[r²SCAN+rVV10] a free-standing (101) film of 6 cation layers cut from tetragonal (P42/nmc) HfO2, indexed on a 3.6 × 3.6 × 5.2 Å cell, bare, doped with 1 N for O and 1 F for O per 45 Å² cell, dopants in the outermost cation layer (remark: not checked against measurements; the doped film is only metastable): shortest distance from N to F = 4.23 Å, mean change in the bond vectors far from the dopants = 0.01 Å